DFT-PBE predicts that AlGa7N8 (space group P3m1) has a cell volume per atom of 11.6 A^3/atom.
DFT-PBEsol gives PbSiGe2 (space group R3m, No. 160) a cell volume per atom of 26.0 A^3/atom.
MACE-MPA-0 (machine-learned potential) predicts that a Ni3In2Bi2(110) slab (space group C2/m, No. 12) (4.0 Å thick film) has a specific surface energy of 0.65 J/m2.
PW91 predicts that Au3Cd (space group Pm-3m, No. 221) has a density of states N(E) averaged over approximately E_F ± 0.2 eV of 0.317 states/eV per atom.
DFT-PBE gives the (001) surface of rock-salt TiN (space group Fm-3m) (4.2 Å film) a density of states N(E) averaged over approximately E_F ± 0.2 eV of 0.576 states/eV per atom.
DFT-r2SCAN predicts that MgAlInS4 (space group Imma, No. 74) (remark: doubtful: it includes the strain energy of another functional's geometry) has a mixing energy relative to MgIn2S4 and MgAl2S4 in the Fd-3m structure of 19.16 meV per atom.
DFT-PBEsol predicts that the (0001) surface of β-Ge3N4 (space group P63/m) (7.7 Å film) has an EA of 5.14 eV.
rigid-ion Morse (force field) predicts that MgCoTi2O6 (space group R3, No. 146) has a bulk modulus B of 161 GPa.
PBE+D3(BJ) predicts that a MgZn2Te3(11-20) slab (space group P3m1, No. 156) (8.7 Å thick film) (remark: doubtful: it includes the strain energy of another functional's geometry) has a specific surface energy of 0.44 J/m2.
r2SCAN+D4 gives Al2O3 (space group R-3) (remark: doubtful: it includes the strain energy of another functional's geometry) a formation energy of -3.28 eV/atom. Measurements on Al2O3 (phase not stated) find a formation enthalpy of -3.474 eV/atom (298.15 K).
vdW-DF-C09 predicts that ordered HfSe1.5Te0.5 (space group Cm, No. 8) (remark: doubtful) has a density of states N(E) averaged over approximately E_F ± 0.2 eV of 0.100 states/eV per atom.
MACE-MPA-0 (machine-learned potential) predicts that a neutral In-on-Cd antisite in spinel CdIn2O4 (space group Fd-3m) (28-atom cell, from the pure elements) has a formation enthalpy of -0.47 eV.